Compound	Space group	Theory	Result
Y2Ni3CuGe4	P-4m2	r2SCAN meta-GGA	imaginary part of the interband dielectric function at 3 eV 10; imaginary part of the interband dielectric function at 5 eV 9.7
YZrPt6	P4/mmm	r2SCAN meta-GGA	imaginary part of the interband dielectric function at 3 eV 26; imaginary part of the interband dielectric function at 5 eV 12
tetragonal Mg2Pd9Ta	P4/mmm	r2SCAN meta-GGA	imaginary part of the interband dielectric function at 3 eV 14; imaginary part of the interband dielectric function at 5 eV 5.7
MgTi2Ni2	P4/mbm	r2SCAN meta-GGA	imaginary part of the interband dielectric function at 3 eV 14; imaginary part of the interband dielectric function at 5 eV 6.1
tetragonal HfPt9Sn2	P4/mmm	r2SCAN meta-GGA	imaginary part of the interband dielectric function at 3 eV 20; imaginary part of the interband dielectric function at 5 eV 9.2
tetragonal Ag2In2La	I4/mmm	r2SCAN meta-GGA	imaginary part of the interband dielectric function at 3 eV 8.8; imaginary part of the interband dielectric function at 5 eV 7.5
orthorhombic Mg2RuSc3	Cmmm	r2SCAN meta-GGA	imaginary part of the interband dielectric function at 3 eV 11; imaginary part of the interband dielectric function at 5 eV 6.9
tetragonal As4La2Ni3	P-4m2	r2SCAN meta-GGA	imaginary part of the interband dielectric function at 3 eV 11; imaginary part of the interband dielectric function at 5 eV 11
tetragonal MoNb6V	I4/mmm	r2SCAN meta-GGA	imaginary part of the interband dielectric function at 3 eV 19; imaginary part of the interband dielectric function at 5 eV 18
tetragonal CuMg2Ni2	P4/mbm	r2SCAN meta-GGA	imaginary part of the interband dielectric function at 0.5 eV 27; imaginary part of the interband dielectric function at 0.75 eV 46; imaginary part of the interband dielectric function at 1 eV 28; imaginary part of the interband dielectric function at 1.25 eV 19; imaginary part of the interband dielectric function at 1.5 eV 23; imaginary part of the interband dielectric function at 2 eV 20
hexagonal PdTe2Zr6	P-62m	r2SCAN meta-GGA	imaginary part of the interband dielectric function at 0.5 eV 65; imaginary part of the interband dielectric function at 0.75 eV 49; imaginary part of the interband dielectric function at 1 eV 33; imaginary part of the interband dielectric function at 1.25 eV 38; imaginary part of the interband dielectric function at 1.5 eV 29; imaginary part of the interband dielectric function at 2 eV 23
Zr3Ta	Pmmn	r2SCAN meta-GGA	imaginary part of the interband dielectric function at 3 eV 18; imaginary part of the interband dielectric function at 5 eV 11
tetragonal VZn2	I4/mmm	r2SCAN meta-GGA	imaginary part of the interband dielectric function at 0.5 eV 22; imaginary part of the interband dielectric function at 0.75 eV 34; imaginary part of the interband dielectric function at 1 eV 30; imaginary part of the interband dielectric function at 1.25 eV 17; imaginary part of the interband dielectric function at 1.5 eV 22; imaginary part of the interband dielectric function at 2 eV 28
tetragonal Ga5RhY	P4/mmm	r2SCAN meta-GGA	imaginary part of the interband dielectric function at 0.5 eV 43; imaginary part of the interband dielectric function at 0.75 eV 34; imaginary part of the interband dielectric function at 1 eV 30; imaginary part of the interband dielectric function at 1.25 eV 23; imaginary part of the interband dielectric function at 1.5 eV 25; imaginary part of the interband dielectric function at 2 eV 24
BaRuGa2Al	P4/mmm	r2SCAN meta-GGA	imaginary part of the interband dielectric function at 3 eV 16; imaginary part of the interband dielectric function at 5 eV 7.7
HfFe4Ag	F-43m	r2SCAN meta-GGA	imaginary part of the interband dielectric function at 0.5 eV 55; imaginary part of the interband dielectric function at 0.75 eV 85; imaginary part of the interband dielectric function at 1 eV 52; imaginary part of the interband dielectric function at 1.25 eV 40; imaginary part of the interband dielectric function at 1.5 eV 34; imaginary part of the interband dielectric function at 2 eV 20